DFT results

PBEsol on r²SCAN+rVV10 geometries run on SrTiO3 (perovskite, 8 f.u. cell, 2 Pb in place of Sr), single SQS, zero stress, space group Pm, pseudocubic axes a ≤ b ≤ c (remark: not checked against measurements) finished: average a-axis dynamical effective charge of lead = 3.40 e, average Z*_bb(Pb) = 3.45 e, mean Pb Born charge Z* parallel to the c axis = 3.76 e, average a-axis dynamical effective charge of strontium = 2.63 e, average Z*_bb(Sr) = 2.65 e, mean Sr Born charge Z* parallel to the c axis = 2.58 e